Calculated properties

r²SCAN run on rhombohedral Pt3PbO7 (space group #148) finished: B0 = 50 GPa
Boltzmann equation in PET-MAD, on a structure that the potential relaxed and DFT didn't run on hexagonal MoSi2 (molybdenum disilicide) (space group #180), temperature: 300 finished: average lattice thermal conductivity at 300 K from the Boltzmann transport equation with a machine-learned potential = 16.23 W/mK, κph at 300 K along the most thermally conductive direction, from the BTE using a machine learning potential (MLP) = 17.29 W/mK, MLIP-BTE phonon thermal conductivity at 300 K, minimised over all directions = 14.12 W/mK, κL,max/κL,min at 300 K (MLIP, BTE) = 1.22, average lattice thermal conductivity without isotope scattering at 300 K from the Boltzmann transport equation with a machine-learned interatomic potential = 17.99 W/mK, avg. phonon linewidth/frequency (300 K, BTE, ML potential) = 0.41 % [experiment: MoSi2 (I4/mmm): thermal conductivity = 49 W/(m K) (ceramic, 293 K)]
PBEsol run on (0001)-oriented hexagonal Be4MgBa surface (space group #191) finished: γ_surf = 0.90 J m-2
r²SCAN run on (001)-oriented tetragonal Zr2BiO2 surface (space group #139) finished: E_vac − EF = 5.07 eV
r²SCAN run on HfTaAl6 (space group P4/mmm) finished: E_form = -0.40 eV atom⁻¹
HSE06 run on tetragonal SnCdRu4Nb2 (space group #141) finished: calculated smallest direct gap = 0.10 eV
r²SCAN run on cubic CrBe3N4 (space group #215) finished: average energy of the polar LO modes = 110 meV, high-frequency dielectric constant ε∞ used in the polaron model = 7.20, zero-frequency permittivity ε(0) used in polaron modelling = 17.4
r²SCAN run on rhombohedral V2ZrAlO6 (space group #146) finished: G = 92 GPa, Young's modulus = 240 GPa
HSE06 run on Rb3TlRe4Te10 (space group R3) finished: calculated smallest direct gap = 1.70 eV
r2SCANh run on triclinic TiGeWO6 (space group #1) finished: calculated band gap = 2.36 eV
Boltzmann equation in r2SCAN run on monoclinic Pt2SrAs2 (space group #14), temperature: 300 finished: mean κ_lat at T = 300 K obtained by solving the phonon Boltzmann equation with r2SCAN force constants = 6.63 W/mK, lowest principal lattice thermal conductivity at 300 K from the phonon Boltzmann equation with r2SCAN force constants = 5.42 W/mK, r2SCAN Boltzmann-transport lattice thermal conductivity anisotropy (highest/lowest direction) at 300 K = 1.42, mean phonon Γ/ω at 300 K (r2SCAN BTE) = 0.83 %, fractional contribution of intermode tunnelling to κph at T = 300 K from the phonon Boltzmann equation in r2SCAN = 1.18 %
r2SCAN+rVV10 run on rhombohedral Pd4Mg4LiGeSb3 (space group #160) finished: B0 = 92 GPa
r2SCAN+rVV10 run on (10-12)-oriented hexagonal Ag4Sr3Ba3Te14 surface (space group #176) finished: γ_surf = 0.43 J m-2
r2SCAN0 run on orthorhombic CsAlO2 (cesium aluminate) (space group #64) finished: electronic dielectric constant = 2.65, frequency of the lowest-lying optic mode at the zone centre = 55 1/cm, highest zone-centre vibrational frequency including the LO shift = 968 1/cm
r²SCAN run on β-potassium silanide, temperature: 300 finished: lattice thermal conductivity κL in the c direction at 300 K from the phonon BTE with the r2SCAN functional = 1.47 W/mK
Boltzmann equation in r2SCAN run on rhombohedral LaB3O6 (lanthanum metaborate) (space group #146), temperature: 300 finished: mean phonon thermal conductivity at 300 K calculated with the r2SCAN functional = 16.1 W/mK, lowest principal lattice thermal conductivity at 300 K from the phonon Boltzmann equation with r2SCAN force constants = 15.76 W/mK, r2SCAN Boltzmann-transport lattice thermal conductivity anisotropy (highest/lowest direction) at 300 K = 1.07, mean phonon Γ/ω at 300 K (r2SCAN BTE) = 0.75 %, fractional contribution of intermode tunnelling to κph at T = 300 K from the phonon Boltzmann equation in r2SCAN = 1.04 %
PBEsol run on CsCl-type BeCu finished: ρ(300 K) for 8 nm × 8 nm wire = 10.0 μΩ-cm
HSE06 run on tetragonal CaV2O6 (calcium metavanadate) (space group #139) finished: net magnetization = 0.00 μ_B/atom
r²SCAN run on (001)-oriented monoclinic Ti4N3 surface (space group #12) finished: γ_surf = 2.32 J m-2
r2SCAN+rVV10 run on hexagonal Mo7CrTe16 (space group #187) finished: mean atomic volume = 25.8 Å³ per atom
r²SCAN run on SrCdO2 (space group Fd-3m) finished: G = 43 GPa, Young's modulus = 114 GPa
r2SCAN, Reuss's bound at 300 K run on orthorhombic AlTaO4 (aluminum tantalate) (space group #60) finished: Reuss bulk modulus KR at 300 K (r2SCAN) = 255.0 GPa
r²SCAN run on Li2PtH3 (space group Immm) finished: mean atomic volume = 9.2 Å³ per atom
r2SCAN+U run on tetragonal V2MnF6 (space group #136) finished: B0 = 103 GPa